DFT results

DFT (r2SCAN) predicts that Na3Y3PaS8 (space group R-3m) has a net magnetization of 0.1 μ_B/atom. r²SCAN+rVV10 predicts that RbSnSeS2 (space group P-1) has an electron effective mass along a direction 26° from the reciprocal axis c* of 0.33 m0, an electron effective mass along a direction 19° from [1−10] of 1.1 m0 and an electron effective mass along a direction 21° from [110] of 1.3 m0. r²SCAN+U gives CaMg30MnO32 (space group P4/mmm) a single-crystal elastic constant C11 of 302 GPa, a single-crystal elastic constant C12 of 94.8 GPa, a single-crystal elastic constant C13 of 94.8 GPa, a single-crystal elastic constant C33 of 302 GPa, a single-crystal elastic constant C44 of 147 GPa and a single-crystal elastic constant C66 of 147 GPa. DFT (r2SCAN) predicts that GaSnIrS2 (space group Cm) has a 5d-projected electron count per Ir site in the occupied bands of 8.0, a normalized first moment of the occupied Ir 5d projected density of states about the VBM of -2.25 eV, a 3p-projected electron count per S site in the occupied bands of 4.5 and a normalized first moment of the occupied S 3p projected density of states about the VBM of -3.99 eV. DFT (r2SCAN) gives Er6Zn23Ge (space group Fm-3m) an unscreened free-carrier plasma energy ħω_p of 3.46 eV, a lowest plasmon energy of 13.30 eV, a quasi-static Q_LSPR (−ε1/ε2) at 633 nm of 0.15, a solar absorptance of an opaque sample of 36 %, a T_vis of a 10 nm film of 20 % and an average imaginary part of the interband relative permittivity (800–2500 nm) of 51. r²SCAN+rVV10 gives La5IrS4 (space group I4/m) a ΔHf of -2.1 eV per atom. DFT (r2SCAN) predicts that Mg10Zn3In3 (space group P-62m) has an intraband plasma frequency of 4.69 eV, a Fermi velocity vF (rms) of 7.18 ×10⁵ m/s, a resistivity–mean free path product (ρλ) of 17.2 ×10⁻¹⁶ Ω m², a minimum plasma energy ħω_p of 4.64 eV, a highest plasma frequency ωp in any direction of 4.72 eV and an electrical resistivity times electron mean free path (ρ·λ) for transport along the best axis of 16.7 ×10⁻¹⁶ Ω m². DFT (r2SCAN) gives LiCaPt2Si2 (space group P-3m1) a Bader partial charge averaged over Li sites of 0.85 e, a Bader partial charge averaged over Ca sites of 1.46 e, a Bader partial charge averaged over Pt sites of -1.88 e and a Bader partial charge averaged over Si sites of 0.72 e. DFT (r2SCAN) gives MnZnGa (space group Cmcm) a resistivity × MFP, worst axis of 31.9 ×10⁻¹⁶ Ω m². DFT (r2SCAN) gives Rb2PbO3 (space group Pnma) a density-of-states mass of conduction electrons of 0.50 m0, a conduction-band effective DOS at room temperature of 8.9e+18 cm⁻³, an energy separation to the next conduction band of 0.60 eV, a hole effective mass mp* of 10 m0, a density of states effective mass of holes of 11 m0 and an effective valence band density of states (300 K) of 9.7e+20 cm⁻³. r²SCAN+rVV10 predicts that C4H9Br3FMnN (space group P21) has a mean atomic volume of 12 Å^3/atom. DFT (r2SCAN) predicts that SrCaAu (space group Pnma) has a DOS at EF with SOC of 0.71 per eV per atom. hybrid DFT (HSE06) gives Tl2MnSnSe4 (space group I-42m) a calculated direct band gap of 1.04 eV and a calculated band gap in the presence of spin-orbit coupling of 0.84 eV. DFT (r2SCAN) predicts that BaAu5Si2 (space group Immm) has a nearest-neighbour Au–Si distance of 2.42 Å and a nearest-neighbour Ba–Si distance of 3.48 Å. DFT (r2SCAN) gives Ba12InSi5 (space group Immm) a nearest-neighbour Si–Si distance of 2.46 Å, a nearest-neighbour Ba–Si distance of 3.26 Å and a nearest-neighbour Ba–In distance of 3.91 Å. hybrid DFT (HSE06) predicts that α-strontium bromide has a calculated direct band gap of 5.57 eV and a calculated band gap in the presence of spin-orbit coupling of 5.53 eV.